Task: estimate the r2SCAN result for Cu3PtSr4 (Pmm2).
Answer: unscreened intraband plasma energy 3.56 eV, unscreened plasma energy (minimum over polarisation directions) 2.38 eV, lowest-energy plasmon 6.53 eV, plasmonic quality factor −ε1/ε2 at 633 nm 0.40, solar absorptance of an opaque sample 45 % and visible transmittance T_vis at a film thickness of 10 nm 41 %